Q: What does DFT (LDA) give for perovskite SrHfO3 with 1 Zn for Sr in 8 formula units (stress-free, space group Pm, pseudocubic axes a ≤ b ≤ c, single domain at 0 K and fixed strain) (remark: the same calculation in r2SCAN+rVV10 missed its lab check)?
A: The smallest principal value of the zero-frequency dielectric tensor is 22.7, the middle principal value of the diagonalised static permittivity tensor is 25.3 and the maximum principal static relative permittivity is 27.3.

Task: estimate the DFT (LDA) result for (Sr, Hf) co-substituted perovskite BaTiO₃ (4 Sr on Ba sites and 4 Hf on Ti sites per 8 formula units) (one quasi-random cell, stress-free, space group P1, pseudocubic axes a ≤ b ≤ c, single domain at 0 K and fixed strain) (remark: the same calculation in r2SCAN+rVV10 missed its lab check; the cell is polar, so this may be a frozen ferroelectric's response).
Answer: smallest principal value of the zero-frequency dielectric tensor 47.1, middle principal value of the diagonalised static permittivity tensor 58.6 and maximum principal static relative permittivity 65.1

Q: What does r²SCAN+rVV10 with PBEsol's Born charges and ε∞ give for rutile-phase TiO₂ in which, per 12 formula units, Sb occupies 4 of the Ti sites and 1 Ti site is left empty (lowest arrangement found, stress-free, space group Pmm2, the ideal rutile cell's axes a ≤ b, single domain at 0 K and fixed strain) (remark: this method missed its lab check; the rutile cell can't hold a distortion that may lower it; a very soft mode makes the permittivity uncertain along one axis; functionals disagree over twofold along one direction; the cell is polar, so this may be a frozen ferroelectric's response; undoped rutile TiO2 comes out much too soft)?
A: The smallest principal value of the zero-frequency dielectric tensor is 39.5, the middle principal value of the diagonalised static permittivity tensor is 81.6 and the maximum principal static relative permittivity is 234.

Task: estimate the r²SCAN+rVV10 with PBEsol's Born charges and ε∞ result for perovskite BaZrO3 with 1 In for Zr and 1 Ta for Zr in 8 formula units (lowest arrangement found, stress-free, space group P-1, pseudocubic axes a ≤ b ≤ c, single domain at 0 K and fixed strain) (remark: this method missed its lab check; its symmetry isn't settled).
Answer: smallest principal value of the zero-frequency dielectric tensor 43.5, middle principal value of the diagonalised static permittivity tensor 52.9 and maximum principal static relative permittivity 53.7

Task: estimate the DFT (LDA) result for (La, Sc) co-substituted perovskite BaTiO₃ (2 La on Ba sites and 2 Sc on Ti sites per 8 formula units) (one quasi-random cell, stress-free, space group Cm, pseudocubic axes a ≤ b ≤ c, single domain at 0 K and fixed strain) (remark: the same calculation in r2SCAN+rVV10 missed its lab check; the cell is polar, so this may be a frozen ferroelectric's response).
Answer: smallest principal value of the zero-frequency dielectric tensor 41.5, middle principal value of the diagonalised static permittivity tensor 64.7 and maximum principal static relative permittivity 132